Calculated properties

We ran r2SCAN meta-GGA on interstitial O2 in a-InGaZnO with In:Ga:Zn = 1:2:1 (charge -2, as a peroxide ion, with O bonded to Zn at 2.10 Å, Ga at 2.11 Å, In at 2.17 Å, and O bonded to In at 2.13 Å, In at 2.26 Å) (remark: a learned potential made the glass) and found that its length of the O-O bond is 1.503 Å, its highest harmonic LVM wavenumber of the defect in a rigid host is 881 1/cm and its average net Bader charge on that O is -0.73 e.

When a C atom (bonded to 3 H and Al; C-Al 1.95 Å) of intact adsorbed AlMe2(OiPr) on surface of dried amorphous SiO2, with exposed Si atoms under strain and 1.4 free OH per square nanometre (adsorbed at an areal density of 0.69/nm²) is calculated with r²SCAN ΔSCF on r²SCAN+rVV10 geometries (remark: not checked against measurements; one small patch, and a learned potential made the glass; the surface is metastable, as it has a lower form; at best metastable, as a reacted form is lower), the ΔBE(C 1s) vs. C bonded to 3 H and Al in AlMe2(OiPr)(g) is -0.04 eV, the initial-state part of the C 1s shift (relative to C bonded to 3 H and Al in gaseous AlMe2(OiPr)) is 0.57 eV and the final-state (screening) part of the C 1s shift (relative to C bonded to 3 H and Al in gaseous AlMe2(OiPr)) is -0.61 eV.

When the reaction [C5H7O2]* + MoCp2H2 → H* + [C5H7O2]MoH(C5H5)2 (MoCp2H2 = bis(cyclopentadienyl)dihydridomolybdenum) at a full inhibitor layer of acetylacetone (enol) (bound by Hacac + NH2* → C5H7O2* + NH3; 3.4 per nm²), less one molecule per cell, on amorphous Si3N4 with 4.3 NH2 and 4.3 NH per nm² (1.16 nm² cell, gas at 10 Pa) is calculated with transition-state theory on r²SCAN+rVV10 (remark: not checked against measurements; a higher saddle may lie on the way; a spectator ligand has slipped on or left its metal; an unconfirmed saddle; its edge-sharing tetrahedra may be unusually reactive; one patch of a glass that a learned potential made; the separated products may be too high; the slab has a lower form; with estimated vibrations), the log10(r_net / s⁻¹) per site at 150 °C, competing reactions neglected is -48.5, the log10(r_net / s⁻¹) per site at 250 °C, competing reactions neglected is -39.5 and the log10(r_net / s⁻¹) per site at 350 °C, competing reactions neglected is -33.4.

When the gas-phase reaction BH2(vinyl) → BH + C2H4 is calculated with transition-state theory on CCSD(T)//PBE0-D3(BJ) (remark: not checked against measurements; the saddle lies below the separated products), the log10 of the high-pressure-limit unimolecular rate constant k∞ in s⁻¹ at 200 °C is -22.6, the log10 of the high-pressure-limit unimolecular rate constant k∞ in s⁻¹ at 300 °C is -15.8 and the log10 of the high-pressure-limit unimolecular rate constant k∞ in s⁻¹ at 400 °C is -11.0.

When the band of the Si-H stretch of SiH2 bonded to two Ge (the lower in wavenumber of 2 such; one mode per cell) at the reacting site before the step Cl* + H* → HCl(g) (with both atoms from the first of two neighbouring top atoms that aren't dimerised (SiH-Cl and SiH-H); each site atom also has an outer H) on otherwise H-covered Ge(001)-2×1, with its top layer of Si (lateral cell size 2.6 nm²) is calculated with r²SCAN+rVV10 (remark: not checked against measurements; this method's intensities are noisy on Si and Ge, and weak ones by twofold or more), the IR intensity per cell with the field normal to the surface is 1.0 km/mol.

When the reaction [C5H4N]* + Hf(MeCp)2Me(OMe) → Me* + [C5H4N]Hf(MeCp)2(OMe)* (Hf(MeCp)2Me(OMe) = methoxo(methyl)bis(methylcyclopentadienyl)hafnium) at a full inhibitor layer of pyridine (bound by pyridine → C5H4N* + ½ H2; 4.7 per nm²) on clean Cu(111) surface (in-plane cell area 1.48 nm², pressure of the gas 10 Pa) is calculated with transition-state theory on r²SCAN+rVV10 (remark: not checked against measurements; from a constrained structure, not a true saddle; with estimated vibrations), the Arrhenius activation energy of the surface reaction starting from the adsorbed state at 250 °C is 5.81 eV, the log10 of the pre-exponential factor for the reaction from the adsorbed state in s⁻¹ at 250 °C is 11.6, the log10 of the forward rate constant from the adsorbed state (s⁻¹) at 250 °C is -44.4 and the log10 of the fraction of impinging molecules that react at 250 °C is -57.4.

We ran rev-vdW-DF2 on the reaction Ti(CH3)2(Cp)* → Ti(CH3)2* + (Cp)* on Si-terminated C49-TiSi2(021) (axes a < c < b) (remark: this method missed its lab check) and found that its E_a from the adsorbed reactant is 1.68 eV.

We ran r²SCAN+rVV10//rev-vdW-DF2 on the reaction CH3C(CH2)NC(CH3)NC(CH3)CH3(a) → CH3C(CH2)NC(CH3)NC(CH2)CH3(a) + H(a) on δ-Ni2Si(100), Ni termination, b < a < c axis convention (remark: the same calculation in rev-vdW-DF2 missed its lab check) and found that its E_a from the adsorbed reactant is 0.33 eV and its transition-state energy relative to the gas-phase reactant is -3.02 eV.

We ran HSE06+rVV10 on r²SCAN+rVV10 geometries on one Al atom on free-standing pristine hexagonal bilayer SiO2 (remark: the same calculation in r2SCAN+rVV10 missed its lab check) and found that its binding energy at the global-minimum site with respect to the free atom, positive if bound is 0.19 eV and its E_TS − E_free atom for penetration through the sheet is 0.75 eV.

When W on Hf's site next to interstitial O in HfZrO4 (Pc) (an ordered alloy, in its lowest form at each charge) is calculated with r2SCAN meta-GGA (remark: not checked against measurements), the ε(0/-) − E_v is 2.81 eV, the pressure dependence of the (0/-1) level above E_V, d(E_T − E_V)/dP is -1 meV/GPa and the d[E_C − ε(0/-1)]/dP is 14 meV/GPa.

We ran ωB97M-V//ωB97X-D3(BJ) on gaseous WF4(NCO) (name: tetrafluoro(isocyanato)tungsten) (remark: not checked against measurements) and found that its adiabatic EA is 2.66 eV.

We ran r²SCAN on r²SCAN+rVV10 geometries on an m-HfO2 (010) slab in vacuum (P21/c, 6 cation layers) (2 H2O(ads) per side per cell, cell area 26 Å²) (remark: not checked against measurements) and found that its E_form from bulk monoclinic P21/c and free molecular H2O at 0 K is -60.2 meV per cation.

We ran RPBE on Si segregated at the Σ5 (310)[001] symmetric tilt grain boundary in bcc Mo (one segregated atom for every 0.78 nm² of boundary) (remark: only its sign in r2SCAN was checked against measurements) and found that its Rice-Wang ΔW_sep per solute, no solute migration to a better surface site after cleavage (< 0 embrittling) is -0.93 eV.

We ran HSE06 hybrid DFT on Si on Al's site next to a vacancy of O in α-Al2O3 (R-3c) (charge -2, spin 1/2, about C1 symmetry, nucleus: O with 3 Al at 1.76 to 1.83 Å, 2.74 Å from the atom with the most spin) and found that its isotropic ¹⁷O hyperfine constant A_iso is -57.6 MHz, its electron–nuclear dipolar coupling constant T for ¹⁷O (A∥ = A_iso + 2T) is -7.41 MHz, its ¹⁷O C_Q is 3.05 MHz, its asymmetry parameter η is 0.58, its Voronoi atomic spin population ρ is 0.066 electrons and its PAW-sphere s spin population of the atom is 0.006 electrons.

When GaN (wurtzite), Sc content 33.3% of cation sites (fully relaxed, single Ga32Sc16N48 SQS, single domain) is calculated with DFT-LDA (remark: not checked against measurements), the 33 component of the piezoelectric stress tensor e is 1.82 C/m2, the 31 component of the piezoelectric stress tensor e is -0.58 C/m2, the 15 component of the piezoelectric stress tensor e is -0.28 C/m2 and the effective piezoelectric stress coefficient e31,f of a clamped film is -1.61 C/m2.

We ran RPBE//rev-vdW-DF2 on CHCHCHCHC on the (110) surface of tungsten (remark: the same calculation in rev-vdW-DF2 missed its lab check) and found that its formation energy relative to CH4(g) and H2(g) is 4.67 eV.